- wurtzite AlN (space group P63mc), Ga on Al's site next to Si on Al's site, charge +1: r²SCAN (remark: such values missed their lab check) initial-state N 1s binding-energy shift from the perfect crystal (one atom 3.4 Å from the defect's centre) 0.43 eV